Calculated properties

We ran r²SCAN+rVV10 on Ra3SrTe4 in Cmmm, orthorhombic and found that its Te 5s orbital occupancy per atom is 1.9, its centre of gravity of the occupied Te 5s states with respect to the top of the valence band is -9.28 eV, its Te 5p orbital occupancy per atom is 5.4 and its centre of gravity of the occupied Te 5p states with respect to the top of the valence band is -0.92 eV.
When K2Mg2O3 in P21/c, monoclinic is calculated with DFT (r2SCAN), the K 3p orbital occupancy per atom is 6.0, the centre of gravity of the occupied K 3p states with respect to the top of the valence band is -12.30 eV, the O 2p orbital occupancy per atom is 5.5 and the centre of gravity of the occupied O 2p states with respect to the top of the valence band is -1.07 eV.
When LaCu3Fe4O12 in Im-3, cubic is calculated with r²SCAN+U, the La 5d orbital occupancy per atom is 1.2, the centre of gravity of the occupied La 5d states with respect to the top of the valence band is -3.22 eV, the La 4f orbital occupancy per atom is 0.2, the centre of gravity of the occupied La 4f states with respect to the top of the valence band is -2.12 eV, the Cu 3d orbital occupancy per atom is 9.0 and the centre of gravity of the occupied Cu 3d states with respect to the top of the valence band is -2.77 eV.
We ran r²SCAN+rVV10 on C6H10N8O12Sr in C2/c, monoclinic and found that its H 1s orbital occupancy per atom is 0.4 and its centre of gravity of the occupied H 1s states with respect to the top of the valence band is -6.68 eV.